Calculations on an extra Ru atom in amorphous MgSiO3 (charge +2, Fermi level at mid-gap, mean over cells' lowest sites) with HSE06 on r2SCAN geometries (remark: not checked against measurements; a learned potential made the glass; the glass settled further in some cells) yield a solution energy relative to a free ruthenium atom of -2.23 eV.
With PBE0-D3(BJ) on r2SCAN+rVV10 geometries, we obtain for one He atom in a-HfO2 (lowest-energy interstitial site of one cell, centre 2.57 Å from the nearest pristine host atom, shortest contact with the host He···O 2.60 Å) (remark: not checked against measurements; a learned potential made the glass) an energy of solution from the gas phase (negative if energetically favourable) of 0.07 eV.
With r²SCAN, we obtain for an Ag-on-Si substitution in tetragonal WSi2 (I4/mmm, No. 139) (remark: not checked against measurements; may not be converged with the cell's size) an E_sol(Ag), μ_Ag = E_bulk(Ag), μ_Si = E_bulk(Si) of 2.84 eV.
With optB86b-vdW on r2SCAN geometries, we obtain for an Ag-on-N substitution in cubic ZrN (Fm-3m, No. 225) (Δμi ≤ 0 and vacancy E_f ≥ 0 as the only bounds on the rich limits, no limits from other compounds) (remark: not checked against measurements) a defect formation energy of dissolved Ag, Zr-rich chemical potentials, bulk Ag reference of 4.57 eV and a defect formation energy of dissolved Ag, N-rich chemical potentials, bulk Ag reference of 7.39 eV.
With optB86b-vdW on r2SCAN geometries, we obtain for an In-on-Al substitution in tetragonal CuAl2 (I4/mcm, No. 140) (remark: not checked against measurements) an E_sol(In), μ_In = E_bulk(In), μ_Al = E_bulk(Al) of 0.64 eV.
With PBE0-D3(BJ) on r2SCAN+rVV10 geometries, we obtain for one Xe atom in fluorosilicate glass (SiOF) with 7% F (modelled as Si36F8O68) (at one cell's lowest site, centred 3.61 Å from the nearest atom of the undisturbed glass, closest contact Xe to F 3.64 Å) (remark: not checked against measurements; the glass is a bond-switching model) an energy of solution from the gas phase (negative if energetically favourable) of -0.43 eV.
Calculations on a Si interstitial defect in hexagonal Ti2AlN (P63/mmc, No. 194) with PBEsol on r2SCAN geometries (remark: not checked against measurements) yield a solution energy of Si relative to bulk Si of 1.36 eV.
Calculations on one Ar atom in Si40O40N18C10H14 model of amorphous SiOCN with 11 at.% hydrogen (lowest-energy interstitial site of one cell, centre 2.91 Å from the nearest pristine host atom, shortest contact with the host Ar···H 2.90 Å) with rev-vdW-DF2 on r2SCAN+rVV10 geometries (remark: not checked against measurements; the glass is a bond-switching model) yield an energy of solution from the gas phase (negative if energetically favourable) of -0.27 eV.
With r²SCAN, we obtain for the V_Al–N complex in cubic IrAl (Pm-3m, No. 221) (N coordinated by 3 Al and 2 Ir, vacancy formation energy included, N referenced to N2 gas and removed Al to elemental Al) (remark: not checked against measurements; the real crystal is probably full of vacancies, unlike this ideal one) an E_sol (no ZPE) of 4.59 eV and a heat of solution with zero-point correction of 4.63 eV.
With r2SCAN on r2SCAN+rVV10 geometries, we obtain for one Ar atom in hydrogenated amorphous silicon nitride (SiN:H) with 20% H (modelled as Si44N62H26) (at one cell's lowest site, centred 2.05 Å from the nearest atom of the undisturbed glass, closest contact Ar to H 2.28 Å) (remark: not checked against measurements; the glass is a bond-switching model) an energy of solution from the gas phase (negative if energetically favourable) of 0.67 eV.
Calculations on amorphous W4N with one added Ag atom (initial guess: largest voids, structure relaxed, mean across sites) with r²SCAN (remark: not checked against measurements; a learned potential made the glass; the glass settled further at some sites) yield a solution energy relative to bulk Ag of 1.88 eV.
Calculations on an Au-on-Si substitution in orthorhombic NiSi (Pnma, No. 62) with PBEsol on r2SCAN geometries (remark: not checked against measurements) yield an E_sol(Au), μ_Au = E_bulk(Au), μ_Si = E_bulk(Si) of 1.77 eV.
Calculations on one He atom in hydrogenated amorphous silicon carbonitride (SiCN:H) with 39% H (modelled as Si36N22C28H54) (at one cell's lowest site, centred 2.29 Å from the nearest atom of the undisturbed glass, closest contact He to H 2.30 Å) with rev-vdW-DF2 on r2SCAN+rVV10 geometries (remark: not checked against measurements; the glass is a bond-switching model) yield an energy of solution from the gas phase (negative if energetically favourable) of -0.04 eV.
Calculations on an interstitial Zn atom in amorphous SiOC with 9% C and no H (defect charge +1, EF at mid-gap, mean over cells (lowest-energy site in each)) with PBEsol on r2SCAN geometries (remark: not checked against measurements; the glass is a bond-switching model) yield a solution energy relative to bulk Zn of 2.21 eV and a solution energy relative to a free zinc atom of 0.63 eV.
With HSE06 on r2SCAN geometries, we obtain for an extra Cu atom in hydrogenated amorphous silicon, with 10% H (charge +1, Fermi level at mid-gap, mean over cells' lowest sites) (remark: not checked against measurements; a learned potential made the glass; the glass settled further in some cells) a solution energy relative to a free copper atom of -3.00 eV.
With HSE06 on r2SCAN geometries, we obtain for an extra Sb atom in porous organosilicate glass (SiCOH) with two methyl groups to three Si (charge 0, mean over cells' lowest sites) (remark: not checked against measurements; the glass is a bond-switching model) a solution energy relative to a free antimony atom of -0.36 eV.
Calculations on one Ar atom in a-Al3O3N (lowest-energy interstitial site of one cell, centre 2.14 Å from the nearest pristine host atom, shortest contact with the host Ar···O 2.50 Å) with r2SCAN on r2SCAN+rVV10 geometries (remark: not checked against measurements; a learned potential made the glass) yield an energy of solution from the gas phase (negative if energetically favourable) of 2.25 eV.
Calculations on amorphous TaC with one added W atom (initial guess: largest voids, structure relaxed, mean across sites) with r²SCAN (remark: not checked against measurements; a learned potential made the glass; the glass settled further at some sites) yield a solution energy relative to bulk W of -0.12 eV.
With RPBE on r2SCAN geometries, we obtain for a Na interstitial defect in cubic CoSi2 (Fm-3m, No. 225) (remark: not checked against measurements) a solution energy of Na relative to bulk Na of 3.08 eV.
Calculations on the V_W–O complex in hexagonal WC (P-6m2, No. 187) (O next to 5 W and 1 C, host C displaced off the lattice sites, including the vacancy's formation, O taken from H2O with release of H2, removed W referred to the pure element) with RPBE on rescaled r2SCAN geometries (remark: not checked against measurements) yield an E_sol (no ZPE) of 6.85 eV and an energy of dissolution (r2SCAN ZPVE included) of 6.64 eV.
Calculations on one H2O molecule in amorphous Sc2O3 (at one cell's lowest site, centred 1.94 Å from the nearest atom of the undisturbed glass, closest contact H to O 1.34 Å) with rev-vdW-DF2 on r2SCAN+rVV10 geometries (remark: not checked against measurements; a learned potential made the glass; for the intact gas, which may also react with the glass) yield an energy of solution from the gas phase (negative if energetically favourable) of 0.06 eV.
Calculations on one Ne atom in organosilica glass (SiCOH) with equimolar CH3 and Si (model composition Si22C22O33H66) (lowest-energy interstitial site of one cell, centre 2.6 Å from the nearest pristine host atom, shortest contact with the host Ne···H 2.62 Å) with PBE0-D3(BJ) on r2SCAN+rVV10 geometries (remark: not checked against measurements; the glass is a bond-switching model) yield an energy of solution from the gas phase (negative if energetically favourable) of -0.07 eV.
Calculations on an interstitial Ru atom in amorphous hydrogenated silicon carbonitride, a-SiCN:H, containing 21 at.% H (defect charge +4, EF at mid-gap, mean over cells (lowest-energy site in each)) with PBEsol on r2SCAN geometries (remark: not checked against measurements; the glass is a bond-switching model; the guest binds to a flaw of the glass in some cells; the glass settled further in some cells; charge or spin leaves the guest in some cells; an electronic state is unsure; this method may prefer other sites) yield a solution energy relative to bulk Ru of 7.90 eV and a solution energy relative to a free ruthenium atom of 0.14 eV.
With PBEsol on rescaled r2SCAN geometries, we obtain for a C interstitial defect in hexagonal TaN (P-6m2, No. 187) (most stable site, C taken from diamond) (remark: not checked against measurements) an E_sol (no ZPE) of 5.72 eV.
With r²SCAN, we obtain for the V_B–O complex in hexagonal TiB2 (P6/mmm, No. 191) (O neighboring 1 B, incl. B vacancy formation, μ_O from O2(g), μ_B from pure B) (remark: not checked against measurements) an E_sol (no ZPE) of 2.45 eV and a heat of solution with zero-point correction of 2.49 eV.
Calculations on a Co-on-C substitution in trigonal Ta2C (P-3m1, No. 164) (Δμi ≤ 0 and vacancy E_f ≥ 0 as the only bounds on the rich limits, no limits from other compounds) with optB86b-vdW on r2SCAN geometries (remark: not checked against measurements) yield a defect formation energy of dissolved Co, Ta-rich chemical potentials, bulk Co reference of 3.62 eV and a defect formation energy of dissolved Co, C-rich chemical potentials, bulk Co reference of 5.61 eV.
Calculations on amorphous LaAlO3 with one added Ru atom (defect charge -1, EF at mid-gap, mean over cells (lowest-energy site in each)) with PBEsol on r2SCAN geometries (remark: not checked against measurements; a learned potential made the glass) yield a solution energy relative to bulk Ru of 4.64 eV and a solution energy relative to a free ruthenium atom of -3.13 eV.
With r2SCAN+rVV10, we obtain for one CO2 molecule in hydrogenated amorphous carbon (a-C:H) with 36% H (modelled as C96H54) (at one cell's lowest site, centred 2.8 Å from the nearest atom of the undisturbed glass, closest contact O to H 2.45 Å) (remark: not checked against measurements; the glass is a bond-switching model; for the intact gas, which may also react with the glass) an energy of solution from the gas phase (negative if energetically favourable) of -0.52 eV and a zero-point correction to the dissolution energy of 0.02 eV.
Calculations on one NO molecule in a-Si4O5N2 (lowest-energy interstitial site of one cell, centre 2.79 Å from the nearest pristine host atom, shortest contact with the host N···O 2.72 Å) with r2SCAN+rVV10 (remark: not checked against measurements; a learned potential made the glass; the search can miss sites where the gas takes an electron or reacts; a structure isn't fully relaxed) yield an energy of solution from the gas phase (negative if energetically favourable) of -0.23 eV and a zero-point correction to the dissolution energy of 0.03 eV.
Calculations on amorphous SiO2 with one added Bi atom (defect charge +1, EF at mid-gap, mean over cells (lowest-energy site in each)) with DD-PBE0 on r2SCAN geometries (remark: not checked against measurements; a learned potential made the glass) yield a solution energy relative to a free bismuth atom of -0.03 eV.
Calculations on O trapped at a vacancy in Ag (Fm-3m) (O next to 4 Ag, including the vacancy's formation, O taken from H2O with release of H2) with r2SCAN+rVV10 on rescaled r2SCAN geometries (remark: not checked against measurements) yield an E_sol (no ZPE) of 2.92 eV and an energy of dissolution (r2SCAN ZPVE included) of 2.66 eV.
Calculations on Pt on Ni's site in NiAl (Pm-3m) (rich limits set by the pure elements or spontaneous vacancies, ignoring other compounds) with PBEsol on r2SCAN geometries (remark: not checked against measurements) yield a defect formation energy of dissolved Pt, Ni-rich chemical potentials, bulk Pt reference of -0.47 eV and a defect formation energy of dissolved Pt, Al-rich chemical potentials, bulk Pt reference of -1.59 eV.